Calculated properties

Compound & Space group & System & Theory & Remark & Atomic volume [Å3/atom] \\
\hline
ordered In$_{0.4}$Ga$_{0.6}$P & R3m, No. 160 & - & SevenNet-l3i5 (machine-learned potential) & - & 23.0 \\
RbCuMnS$_2$ & I$\bar{4}$m2, No. 119 & biaxial ε$_∥$ = +0.5%, (100) plane & SevenNet-l3i5 (machine-learned potential) & - & 22.2 \\
ordered Ga$_{0.5}$Al$_{0.5}$Sb & P3m1, No. 156 & - & PBEsol & - & 28.8 \\
MnPdNi2 & R3m & - & LDA & not the ground state; doubtful & 11.2 \\